Simulation summary

cubic CaSiO3 perovskite (space group Pm-3m), Rh substituting for Si, 1 in 8 by BLYP -> net magnetic moment of the simulation cell (spin only) 0.999 μ_B, largest atomic spin magnetic moment 0.457 μ_B
PtSrBaO3 (space group No. 12), P incorporated on the O sublattice (site 2 of 3), 1 of 18 replaced by DFT (PBEsol) -> net magnetic moment of the simulation cell (spin only) 1 μ_B, largest atomic spin magnetic moment 0.261 μ_B
HgCd5S2Se4 (space group No. 143), Au incorporated on the Cd sublattice (next to 1 S and 3 Se), 1 of 15 replaced by DD-PBE0 -> net magnetic moment of the simulation cell (spin only) 1 μ_B, largest atomic spin magnetic moment 0.190 μ_B
AlGaAg2O4 (space group No. 82), Zn incorporated on the Ga sublattice, 1 of 4 replaced by DFT (PBEsol) -> net magnetic moment of the simulation cell (spin only) 1 μ_B, largest atomic spin magnetic moment 0.083 μ_B
LuYO3 (space group No. 8), N incorporated on the O sublattice (site 7 of 9), 1 of 18 replaced by DFT (PBEsol) -> net magnetic moment of the simulation cell (spin only) 1 μ_B, largest atomic spin magnetic moment 0.563 μ_B
TiFe2Ga (space group Fm-3m), neutral Ga vacancy, 32-atom cell by r2SCAN meta-GGA (remark: doubtful: the cell may not be fully relaxed) -> net magnetic moment of the simulation cell (spin only) 22.71 μ_B, largest atomic spin magnetic moment 2.546 μ_B
Zn3CdMg3O7 (space group No. 160), neutral Zn-site vacancy (site 3 of 3), 42-atom supercell by r2SCAN meta-GGA -> net magnetic moment of the simulation cell (spin only) 2 μ_B, largest atomic spin magnetic moment 0.368 μ_B
Ca2BaAs2O8 (space group No. 148), neutral As-site vacancy, 26-atom supercell by HSE06 hybrid DFT -> net magnetic moment of the simulation cell (spin only) 1 μ_B
TaBi2NaO6 (space group No. 146), neutral Ta-site vacancy, 40-atom supercell by DFT-LDA (remark: doubtful) -> net magnetic moment of the simulation cell (spin only) 0.000 μ_B, largest atomic spin magnetic moment 0.000 μ_B
γ-Si3N4, Nb incorporated on the Si sublattice (6-fold site), with 16.7% niobium by PBEsol+SOC (remark: doubtful: the moment doesn't fit the electron count, so bands are partly filled on this k-mesh) -> net magnetic moment of the simulation cell (spin only) 0.641 μ_B, largest atomic spin magnetic moment 0.422 μ_B, maximum absolute site-resolved orbital moment m_orb 0.007 μ_B
GaInS3 (space group No. 169), vanadium incorporated on the Ga sublattice, 1 of 6 replaced by r2SCAN meta-GGA -> net magnetic moment of the simulation cell (spin only) 2 μ_B, largest atomic spin magnetic moment 1.716 μ_B
Mo2ZrO8 (space group No. 164), Zn incorporated on the Mo sublattice, with 16.7% zinc by PBEsol+SOC -> net magnetic moment of the simulation cell (spin only) 3.999 μ_B, largest atomic spin magnetic moment 1.407 μ_B, maximum absolute site-resolved orbital moment m_orb 0.021 μ_B
HgInAsSe (space group R3m), Ti substituting for In, 1 in 7 by vdW-DF2 (remark: doubtful) -> net magnetic moment of the simulation cell (spin only) 0.004 μ_B, largest atomic spin magnetic moment 0.001 μ_B
LiYPo2 (space group R-3m), neutral Y vacancy, 28-atom cell by B3PW91 (remark: doubtful) -> net magnetic moment of the simulation cell (spin only) 3 μ_B
stannite SnCdAg2Se4, Bi incorporated on the Se sublattice, 1 of 20 replaced by AM05 (remark: doubtful: the moment doesn't fit the electron count, so bands are partly filled on this k-mesh) -> net magnetic moment of the simulation cell (spin only) 0.749 μ_B, largest atomic spin magnetic moment 0.193 μ_B
MnSrCs2Br6 (space group No. 164), neutral Li interstitial, 30-atom supercell by N12 -> net magnetic moment of the simulation cell (spin only) 14 μ_B, largest atomic spin magnetic moment 4.279 μ_B
Zn2SnCdTe4 (space group No. 82), Sb incorporated on the Cd sublattice, 1 of 4 replaced by r2SCAN+rVV10 (remark: doubtful) -> net magnetic moment of the simulation cell (spin only) 0.500 μ_B, largest atomic spin magnetic moment 0.167 μ_B
Sn2Sr4PO7 (space group No. 35), two solute atoms far from each other by r2SCAN+D3(BJ) -> net magnetic moment of the simulation cell (spin only) 2 μ_B, largest atomic spin magnetic moment 0.478 μ_B, pair binding energy (negative = bound) -1.002 eV
CrY3Mg2S8 (space group No. 166), P incorporated on the S sublattice (next to 1 Mg and 3 Y), 1 of 16 replaced by r2SCAN meta-GGA -> net magnetic moment of the simulation cell (spin only) 7 μ_B, largest atomic spin magnetic moment 2.971 μ_B
kagome-staircase V2Ni3O8, Al incorporated on the vanadium sublattice, 1 of 4 replaced by SCAN0 -> net magnetic moment of the simulation cell (spin only) 10 μ_B, largest atomic spin magnetic moment 1.733 μ_B
scrutinyite (PbO2), Fe incorporated on the Pb sublattice, with 6.25% iron by r2SCAN+rVV10 (remark: doubtful: the moment doesn't fit the electron count, so bands are partly filled on this k-mesh) -> net magnetic moment of the simulation cell (spin only) 2.996 μ_B, largest atomic spin magnetic moment 2.321 μ_B
MoTiSTe3 (space group No. 156), neutral S-on-Mo antisite, 54-atom supercell by DFT-LDA (remark: doubtful) -> net magnetic moment of the simulation cell (spin only) 0.000 μ_B
CdMgRb2F6 (space group No. 123), neutral Rb-site vacancy, 40-atom supercell by r2SCAN meta-GGA (remark: doubtful: the moment doesn't fit the electron count, so bands are partly filled on this k-mesh) -> net magnetic moment of the simulation cell (spin only) 0.665 μ_B, largest atomic spin magnetic moment 0.051 μ_B
OsCrTlO6 (space group No. 149), neutral native Cr interstitial, 27-atom supercell by DFT (PBEsol) -> net magnetic moment of the simulation cell (spin only) 8.938 μ_B, largest atomic spin magnetic moment 2.348 μ_B
HgCu2GeS2Se2 (space group No. 5), Cl incorporated on the Se sublattice, 1 of 8 replaced by r2SCAN+rVV10 -> net magnetic moment of the simulation cell (spin only) 0.985 μ_B, largest atomic spin magnetic moment 0.170 μ_B
SrHgO2 (space group R-3m), neutral Sr vacancy, 28-atom cell by DFT (PBEsol) -> net magnetic moment of the simulation cell (spin only) 2 μ_B, largest atomic spin magnetic moment 0.149 μ_B
Zn2CdMgO4 (space group No. 38), Ni incorporated on the Zn sublattice, 1 of 8 replaced by DFT (PBEsol) -> net magnetic moment of the simulation cell (spin only) 2.073 μ_B, largest atomic spin magnetic moment 1.533 μ_B
LiSbS (space group P21/m), Bi substituting for S, 1 in 8 by DFT (PBEsol) -> net magnetic moment of the simulation cell (spin only) 0.999 μ_B, largest atomic spin magnetic moment 0.247 μ_B
Rb2ZrF6 (space group P-3m1), S substituting for F, 1 in 18 by r2SCAN+rVV10 -> net magnetic moment of the simulation cell (spin only) 1 μ_B, largest atomic spin magnetic moment 0.722 μ_B
chalcopyrite GaCuSe2, Ta incorporated on the Ga sublattice, 1 of 10 replaced by r2SCAN+D3(BJ)-ATM -> net magnetic moment of the simulation cell (spin only) 2 μ_B, largest atomic spin magnetic moment 1.109 μ_B
LiSrBO3 (space group P21/c), Ge substituting for B, 1 in 4 by r2SCAN meta-GGA -> net magnetic moment of the simulation cell (spin only) 1 μ_B, largest atomic spin magnetic moment 0.140 μ_B
AgAlO2 (space group P63/mmc), W substituting for Al, 1 in 8 by BEEF-vdW (remark: doubtful: the moment doesn't fit the electron count, so bands are partly filled on this k-mesh) -> net magnetic moment of the simulation cell (spin only) 2.424 μ_B, largest atomic spin magnetic moment 1.594 μ_B